DFT-HSE06 gives Mg$_7$MnO$_8$ [P4/mmm, No. 123] (-1% [110] uniaxial strain) a net spin moment of 0.31 Bohr magnetons per atom.
DFT-r2SCAN gives WCo$_5$ [Cmmm, No. 65] (biaxially strained by +2.4% in the (001) plane) a net spin moment of 0.97 Bohr magnetons per atom.
DFT-HSE06 gives EuFCl [P4/nmm, No. 129] a net spin moment of 2.33 Bohr magnetons per atom.
DFT-PBEsol gives ScMnPt2 [P4/mmm] (-3.6% biaxial strain in the (001) plane) a net spin moment of 0.94 Bohr magnetons per atom.
rSCAN predicts that Rb2MnBr4 [I4/mmm] (remark: not the ground state) has a net spin moment of 0.71 Bohr magnetons per atom.
BEEF-vdW predicts that TaWV$_2$S$_8$ [Pmm2, No. 25] ((010)-layered antiferromagnetic order) has a net spin moment of 0.15 Bohr magnetons per atom.
DFT-PBEsol gives CoCu$_3$Ni$_3$ [Imm2, No. 44] a net spin moment of 0.38 Bohr magnetons per atom.
DFT-HSE06 gives Mg$_2$RuFeO$_6$ [R3, No. 146] (R3 ordering, 23% unlike pairs) (remark: doubtful: the run may have ended in a false, metastable or unconverged electronic or spin state) a net spin moment of 0.39 Bohr magnetons per atom.
DFT-PBEsol gives Ta3Fe2Cu [P4/mmm] a net spin moment of 0.29 Bohr magnetons per atom.
DFT-PBEsol gives NbMn$_2$Ga [Fm$\bar{3}$m, No. 225] (cell parameters taken from MoMn$_2$Ga) a net spin moment of 0.49 Bohr magnetons per atom.
rev-vdW-DF2 predicts that VFeNi$_2$ [P4/mmm, No. 123] (remark: doubtful) has a net spin moment of 0.22 Bohr magnetons per atom.
BEEF-vdW predicts that WMn3Te8 [R-3m] has a net spin moment of 0.80 Bohr magnetons per atom.